Q: What does PBEsol on HSE06 geometries give for a vanadium-on-boron substitution in cubic BN (charge +1, spin 1/2, about D2d symmetry, nucleus: B with 4 N at 1.56 to 1.57 Å, 3.62 Å from the atom with the most spin, mean of 4 alike) (remark: not a gapped ground state in this method)?
A: The isotropic hyperfine parameter a for ¹¹B is 0.20 MHz, the b(¹¹B) (A∥ = a + 2b) is 0.59 MHz, the boron-11 quadrupole coupling constant (QCC) is -0.11 MHz and the spin density integrated over the atom's Voronoi cell is 0.000 electrons.